DFT results

compound, space group, system, theory, remark, CQ(⁹¹Zr) [MHz]
monoclinic zirconium dioxide, #14, "(F_O + V_O) complex, charge 0, spin 1/2, on the O site with 4 Zr at a mean 2.21 Å and the O site with 3 Zr at a mean 2.09 Å, about C1 symmetry, nucleus: Zr with 6 O at 2.06 to 2.26 Å, 3.34 Å from the atom with the most spin", r²SCAN on HSE06 geometries, not checked against measurements, -34.6